First-principles data

reaction Ni(Me-amd)2* → Ni(CH3NC(CH3)NCH2)(Me-amd)* + H* on Ni/Si-terminated NiSi(111), Me-amd: N,N'-dimethylacetamidinate by harmonic transition-state theory on rev-vdW-DF2 (remark: this method missed its lab check on barriers) -> decadic logarithm of the forward rate coefficient in s⁻¹ at 200 °C -1.2, decadic logarithm of the forward rate coefficient in s⁻¹ at 300 °C 1.2, decadic logarithm of the forward rate coefficient in s⁻¹ at 400 °C 2.8, lg(k_rev/s⁻¹) at 300 °C, site-normalised, unit coverages -8.9, log10 of the reactive uptake coefficient per gas-surface collision at T = 300 °C 0.0
the reaction CH2C(C)C(CH)CH2* → CH2C(C)C(C)CH2* + H* on Ru(10-15) by harmonic transition-state theory on rev-vdW-DF2 (remark: this method missed its lab check on barriers) -> decadic logarithm of the forward rate coefficient in s⁻¹ at 200 °C 10.1, decadic logarithm of the forward rate coefficient in s⁻¹ at 300 °C 10.7, decadic logarithm of the forward rate coefficient in s⁻¹ at 400 °C 11.1, lg(k_rev/s⁻¹) at 300 °C, site-normalised, unit coverages 5.5
the reaction CNH2* → CNH* + H* on Si-terminated NbSi2(10-12) by harmonic transition-state theory on RPBE//rev-vdW-DF2 (remark: the surface itself rearranges) -> decadic logarithm of the forward rate coefficient in s⁻¹ at 200 °C 4.5, decadic logarithm of the forward rate coefficient in s⁻¹ at 300 °C 6.1, decadic logarithm of the forward rate coefficient in s⁻¹ at 400 °C 7.2, lg(k_rev/s⁻¹) at 300 °C, site-normalised, unit coverages 2.0
the reaction Ta(NH2)Br* → Ta(NH2)* + Br* on N-terminated ε-TaN(10-11) by harmonic transition-state theory on rev-vdW-DF2 (remark: this method missed its lab check on barriers) -> decadic logarithm of the forward rate coefficient in s⁻¹ at 200 °C 7.1, decadic logarithm of the forward rate coefficient in s⁻¹ at 300 °C 8.2, decadic logarithm of the forward rate coefficient in s⁻¹ at 400 °C 9.0, lg(k_rev/s⁻¹) at 300 °C, site-normalised, unit coverages 9.5
reaction AlH3(N(CH3)3)* → AlH2(N(CH3)3)* + H* on Al/Ni-terminated NiAl(110) precovered with 4.3 CO per nm², surface cell area 0.94 nm² by harmonic transition-state theory on optB88-vdW//rev-vdW-DF2 (remark: the same calculation in rev-vdW-DF2 missed its lab check on clean surfaces' barriers; may be too fast, as any rise to the separated fragments isn't counted) -> decadic logarithm of the forward rate coefficient in s⁻¹ at 200 °C 11.5, decadic logarithm of the forward rate coefficient in s⁻¹ at 300 °C 11.7, decadic logarithm of the forward rate coefficient in s⁻¹ at 400 °C 11.9, log10 of the reactive uptake coefficient at 300 °C, excluding site blocking by the layer 0.0
Al(CH3)Cl_ads → Al(CH3)_ads + Cl_ads on aluminum-terminated Al3Ta(110) by harmonic transition-state theory on RPBE//rev-vdW-DF2 -> decadic logarithm of the forward rate coefficient in s⁻¹ at 200 °C 9.2, decadic logarithm of the forward rate coefficient in s⁻¹ at 300 °C 9.9, decadic logarithm of the forward rate coefficient in s⁻¹ at 400 °C 10.3, lg(k_rev/s⁻¹) at 300 °C, site-normalised, unit coverages 12.7
reaction Si2H6* + Cl* → SiH3SiH2* + HCl* on Sc/Si-terminated ScSi(010) (axes c < a < b) by harmonic transition-state theory on r²SCAN+rVV10//rev-vdW-DF2 (remark: the same calculation in rev-vdW-DF2 missed its lab check on barriers; the program warned about an electronic state; a reactant or product has no intact minimum) -> log10(kf/s⁻¹) at 200 °C, per site at unit coverages -17.4, log10(kf/s⁻¹) at 300 °C, per site at unit coverages -12.0, log10(kf/s⁻¹) at 400 °C, per site at unit coverages -8.2
the reaction cyclo[CH2CH2CH2CH2CH]* → cyclo[CH2CH2CH2CHCH]* + H* on Si-terminated C49-TiSi2(021) (axes a < c < b) by harmonic transition-state theory on rev-vdW-DF2 (remark: this method missed its lab check on barriers; the barrier may be too low, as DFT didn't follow the whole path) -> decadic logarithm of the forward rate coefficient in s⁻¹ at 200 °C -1.4, decadic logarithm of the forward rate coefficient in s⁻¹ at 300 °C 1.0, decadic logarithm of the forward rate coefficient in s⁻¹ at 400 °C 2.7, lg(k_rev/s⁻¹) at 300 °C, site-normalised, unit coverages 2.1
MoOCl4_ads → MoCl4_ads + O_ads on silicon-terminated Mo5Si3(110) by harmonic transition-state theory on RPBE//rev-vdW-DF2 (remark: it probably has a faster way to split; further bonds break past the saddle) -> decadic logarithm of the forward rate coefficient in s⁻¹ at 200 °C 9.8, decadic logarithm of the forward rate coefficient in s⁻¹ at 300 °C 10.3, decadic logarithm of the forward rate coefficient in s⁻¹ at 400 °C 10.7, log10 of the reactive uptake coefficient per gas-surface collision at T = 300 °C 0.0
the reaction C2H6* → C2H5* + H* on Rh(211) by harmonic transition-state theory on rev-vdW-DF2 (remark: this method missed its lab check on barriers) -> decadic logarithm of the forward rate coefficient in s⁻¹ at 200 °C 8.5, decadic logarithm of the forward rate coefficient in s⁻¹ at 300 °C 9.1, decadic logarithm of the forward rate coefficient in s⁻¹ at 400 °C 9.6, lg(k_rev/s⁻¹) at 300 °C, site-normalised, unit coverages 6.3, log10 of the reactive uptake coefficient per gas-surface collision at T = 300 °C -2.1
the reaction CNH* → NH* + C* on Mo/Si-terminated tetragonal MoSi2(110) by harmonic transition-state theory on r²SCAN+rVV10//rev-vdW-DF2 (remark: the same calculation in rev-vdW-DF2 missed its lab check on barriers) -> decadic logarithm of the forward rate coefficient in s⁻¹ at 200 °C 0.7, decadic logarithm of the forward rate coefficient in s⁻¹ at 300 °C 2.9, decadic logarithm of the forward rate coefficient in s⁻¹ at 400 °C 4.5, lg(k_rev/s⁻¹) at 300 °C, site-normalised, unit coverages -9.2
the reaction Si2H6* → SiH3SiH2* + H* on Mo(110) precovered with 10.7 F per nm², 1.12 nm² cell by harmonic transition-state theory on RPBE//rev-vdW-DF2 (remark: the layer rearranges into a higher form than its reference, and a lower one may exist; an adsorbed state may be short-lived; it may split as it lands; the layer has a lower arrangement that the search missed; the reactant is unbound in this method, so this means little) -> decadic logarithm of the forward rate coefficient in s⁻¹ at 200 °C 10.6, decadic logarithm of the forward rate coefficient in s⁻¹ at 300 °C 10.8, decadic logarithm of the forward rate coefficient in s⁻¹ at 400 °C 11.0
SiClF3_ads → SiClF2_ads + F_ads on silicon-terminated TaSi2(10-12) by harmonic transition-state theory on r²SCAN+rVV10//rev-vdW-DF2 (remark: the same calculation in rev-vdW-DF2 missed its lab check on barriers; the saddle is mainly another motion than the bond's breaking) -> decadic logarithm of the forward rate coefficient in s⁻¹ at 200 °C 5.0, decadic logarithm of the forward rate coefficient in s⁻¹ at 300 °C 6.2, decadic logarithm of the forward rate coefficient in s⁻¹ at 400 °C 7.0, lg(k_rev/s⁻¹) at 300 °C, site-normalised, unit coverages 4.3, log10 of the reactive uptake coefficient per gas-surface collision at T = 300 °C -7.1
formation of adsorbed 1,5-cyclooctadiene and O* from cyclo[CH(O)CH2CH2CHCHCH2CH2CH]* on Cu(111), cod: 1,5-cyclooctadiene by harmonic transition-state theory on rev-vdW-DF2 (remark: this method missed its lab check on barriers) -> decadic logarithm of the forward rate coefficient in s⁻¹ at 200 °C 5.8, decadic logarithm of the forward rate coefficient in s⁻¹ at 300 °C 7.1, decadic logarithm of the forward rate coefficient in s⁻¹ at 400 °C 8.1, lg(k_rev/s⁻¹) at 300 °C, site-normalised, unit coverages 5.2
breakdown of the cyclopentadienyl complex Al(CH3CH(CH2)CH3)2(Cp) into Al(CH3CH(CH2)CH3)(Cp) and CH3CH(CH2)CH3 (all adsorbed) on the aluminum/cobalt-terminated (110) face of CoAl by harmonic transition-state theory on RPBE//rev-vdW-DF2 -> decadic logarithm of the forward rate coefficient in s⁻¹ at 200 °C 8.3, decadic logarithm of the forward rate coefficient in s⁻¹ at 300 °C 9.0, decadic logarithm of the forward rate coefficient in s⁻¹ at 400 °C 9.6, log10 of the reactive uptake coefficient per gas-surface collision at T = 300 °C -8.1
cyclo[CCHCHCHCHCH]* -> cyclo[CCCHCHCHCH]* + H* on Al-terminated RuAl(100) by harmonic transition-state theory on RPBE//rev-vdW-DF2 -> decadic logarithm of the forward rate coefficient in s⁻¹ at 200 °C -1.1, decadic logarithm of the forward rate coefficient in s⁻¹ at 300 °C 1.3, decadic logarithm of the forward rate coefficient in s⁻¹ at 400 °C 3.0, lg(k_rev/s⁻¹) at 300 °C, site-normalised, unit coverages 3.7
dissociation of adsorbed CH3NHC into adsorbed CH2NHC and H on Ni(111) by harmonic transition-state theory on rev-vdW-DF2 (remark: this method missed its lab check on barriers) -> decadic logarithm of the forward rate coefficient in s⁻¹ at 200 °C 0.0, decadic logarithm of the forward rate coefficient in s⁻¹ at 300 °C 2.1, decadic logarithm of the forward rate coefficient in s⁻¹ at 400 °C 3.5, lg(k_rev/s⁻¹) at 300 °C, site-normalised, unit coverages 8.1
bond-breaking step that turns adsorbed CH2CHC into adsorbed CHCHC plus hydrogen adatom on Co/Si-terminated CoSi(100) by harmonic transition-state theory on rev-vdW-DF2 (remark: this method missed its lab check on barriers; the saddle is mainly another motion than the bond's breaking) -> decadic logarithm of the forward rate coefficient in s⁻¹ at 200 °C 5.1, decadic logarithm of the forward rate coefficient in s⁻¹ at 300 °C 6.6, decadic logarithm of the forward rate coefficient in s⁻¹ at 400 °C 7.6, lg(k_rev/s⁻¹) at 300 °C, site-normalised, unit coverages 8.0
reaction H2* → 2 H* on Si-terminated CoSi2(111) precovered with 8.1 Cl per nm², surface cell area 1.12 nm² by harmonic transition-state theory on RPBE//rev-vdW-DF2 (remark: the surface itself rearranges; DFT didn't follow the whole path) -> decadic logarithm of the forward rate coefficient in s⁻¹ at 200 °C -4.3, decadic logarithm of the forward rate coefficient in s⁻¹ at 300 °C -1.7, decadic logarithm of the forward rate coefficient in s⁻¹ at 400 °C 0.1, lg(k_rev/s⁻¹) at 300 °C, site-normalised, unit coverages 0.7, log10 of the reactive uptake coefficient at 300 °C, excluding site blocking by the layer -13.8
bond-breaking step that turns adsorbed CNH into adsorbed CN plus hydrogen adatom on Si/Ti-terminated Ti5Si3(0001) by harmonic transition-state theory on RPBE//rev-vdW-DF2 (remark: its magnetic state may differ from rev-vdW-DF2's; the program warned about an electronic state) -> decadic logarithm of the forward rate coefficient in s⁻¹ at 200 °C 5.4, decadic logarithm of the forward rate coefficient in s⁻¹ at 300 °C 6.8, decadic logarithm of the forward rate coefficient in s⁻¹ at 400 °C 7.9
WOF2* → WF2* + O* on the Si-terminated tetragonal WSi2(112) surface by harmonic transition-state theory on rev-vdW-DF2 (remark: this method missed its lab check on barriers) -> decadic logarithm of the forward rate coefficient in s⁻¹ at 200 °C 4.7, decadic logarithm of the forward rate coefficient in s⁻¹ at 300 °C 6.2, decadic logarithm of the forward rate coefficient in s⁻¹ at 400 °C 7.2, log10 of the reactive uptake coefficient per gas-surface collision at T = 300 °C 0.0
dissociation of adsorbed SiHF2 into adsorbed SiF2 and H on Ir(211) by harmonic transition-state theory on RPBE//rev-vdW-DF2 (remark: the saddle is mainly another motion than the bond's breaking) -> decadic logarithm of the forward rate coefficient in s⁻¹ at 200 °C 12.2, decadic logarithm of the forward rate coefficient in s⁻¹ at 300 °C 12.2, decadic logarithm of the forward rate coefficient in s⁻¹ at 400 °C 12.2, lg(k_rev/s⁻¹) at 300 °C, site-normalised, unit coverages 1.0
the reaction Al(CH3)ClI* → Al(CH3)I* + Cl* on Al/Sc-terminated Al3Sc(111) by harmonic transition-state theory on r²SCAN+rVV10//rev-vdW-DF2 (remark: the same calculation in rev-vdW-DF2 missed its lab check on barriers) -> decadic logarithm of the forward rate coefficient in s⁻¹ at 200 °C 8.4, decadic logarithm of the forward rate coefficient in s⁻¹ at 300 °C 9.1, decadic logarithm of the forward rate coefficient in s⁻¹ at 400 °C 9.6, lg(k_rev/s⁻¹) at 300 °C, site-normalised, unit coverages 8.9, log10 of the reactive uptake coefficient per gas-surface collision at T = 300 °C 0.0
N loss from adsorbed MoNF to give MoF* and N* on β-Mo2N(001) with Mo/N termination by harmonic transition-state theory on rev-vdW-DF2 (remark: this method missed its lab check on barriers; the surface itself rearranges) -> decadic logarithm of the forward rate coefficient in s⁻¹ at 200 °C 2.8, decadic logarithm of the forward rate coefficient in s⁻¹ at 300 °C 4.7, decadic logarithm of the forward rate coefficient in s⁻¹ at 400 °C 5.9, lg(k_rev/s⁻¹) at 300 °C, site-normalised, unit coverages 5.9